Simulation summary

hexagonal CoCN2 in No. 194 by r²SCAN+U → incompressibility 122 GPa
triclinic LuSeO3F in No. 2, NM calculation by r2SCAN meta-GGA → shear elastic modulus 29 GPa, elastic modulus 70.4 GPa
orthorhombic Pb3O4 in No. 55 by HSE06 hybrid DFT → computed minimum direct energy gap 2.57 eV
Ru15PtB24 in P3m1, dilute Pt solute by r2SCAN meta-GGA → dopant heat of solution ΔH_sol 0.99 eV, dissolution energy per dopant atom at saturation 1.37 eV, change in supercell volume induced by a single dopant atom 2.6 Å^3, vacancy–solute binding energy Eb 0.79 eV
hexagonal ordered Hf0.75Zr0.25N in No. 194, chlorine at an interstitial site by r2SCAN meta-GGA → ΔM_tot of the cell on adding one Cl atom 0.00 Bohr magnetons
tetragonal GaNb3 in No. 86 by DFT (PBEsol) → shear elastic modulus 49 GPa, elastic modulus 136 GPa
tetragonal Y5P4S in No. 87 by r²SCAN+rVV10 → incompressibility 95 GPa
HgCd4S5 in R3m by G0W0 with spin-orbit coupling → computed energy band gap 1.6 eV
Cd4ZnS5 in R3m by r2SCAN meta-GGA → average volume per atom 24 Å³ per atom
monoclinic MgP4 in No. 14 by r²SCAN+rVV10 → shear elastic modulus 42 GPa, elastic modulus 105 GPa
CuSn2Sb3 in Cc by r²SCAN+rVV10 → average volume per atom 31 Å³ per atom
Mo3PdPtN in P213 by r2SCAN meta-GGA → shear elastic modulus 138 GPa, elastic modulus 360 GPa
Ce2NdNi9 in R-3m, (0001) surface by RPBE → oxygen adsorption energy calculated with the RPBE functional -1.72 eV, carbon adsorption energy calculated with the RPBE functional 1.44 eV, difference in energy of adsorption (C minus O) at the GGA-RPBE level 3.16 eV
trigonal K3I2Br in No. 164 by HSE06 hybrid DFT → computed minimum direct energy gap 4.86 eV, computed band-gap energy (incl. SOC) 4.52 eV
PbMg7Hg4Zn4S16 in I-4 by r²SCANh → magnetization M 0.0 Bohr magnetons per atom
hexagonal Zn2Pd3Sr in No. 191, (20-21) surface plane by r2SCAN meta-GGA → workfunction 3.6 eV